DFT results

Crystal & Case & Method & Remark & Result \\
\hline
gaseous Sn(iPr)(NMe2)2 & name: bis(dimethylamido)(isopropyl)tin & ωB97M-V//ωB97X-D3(BJ) & - & Sn 5p weight in the excess-electron MO of the relaxed anion 37 %; N 2p weight in the excess-electron MO of the relaxed anion 21 %; Sn 5s weight in the excess-electron MO of the relaxed anion 16 %; C 2p weight in the excess-electron MO of the relaxed anion 14 %; H 1s weight in the excess-electron MO of the relaxed anion 8 %; excess-electron orbital RMS radius (optimised anion) 2.3 Å \\
gaseous SnMe3(OCH2CF3) & name: trimethyl(2,2,2-trifluoroethoxo)tin & ωB97M-V//ωB97X-D3(BJ) & the ion is at best metastable & Sn 5p weight in the excess-electron MO of the relaxed anion 41 %; Sn 5s weight in the excess-electron MO of the relaxed anion 19 %; C 2p weight in the excess-electron MO of the relaxed anion 14 %; O 2p weight in the excess-electron MO of the relaxed anion 10 %; H 1s weight in the excess-electron MO of the relaxed anion 6 %; proportion of the added electron's orbital lying outside the occupied shells of the free atoms at the optimized anion geometry 5 % \\
gaseous SnH2(OH) & name: dihydrido(hydroxo)tin & ωB97M-V//ωB97X-D3(BJ) & - & Sn 5p weight in the excess-electron MO of the relaxed anion 59 %; Sn 5s weight in the excess-electron MO of the relaxed anion 22 %; H 1s weight in the excess-electron MO of the relaxed anion 16 %; excess-electron orbital RMS radius (optimised anion) 1.9 Å \\
gaseous SnMe3(NCO) & name: (isocyanato)trimethyltin & ωB97M-V//ωB97X-D3(BJ) & - & Sn 5p weight in the excess-electron MO of the relaxed anion 42 %; Sn 5s weight in the excess-electron MO of the relaxed anion 20 %; C 2p weight in the excess-electron MO of the relaxed anion 15 %; N 2p weight in the excess-electron MO of the relaxed anion 5 %; H 1s weight in the excess-electron MO of the relaxed anion 4 %; proportion of the added electron's orbital lying outside the occupied shells of the free atoms at the optimized anion geometry 4 % \\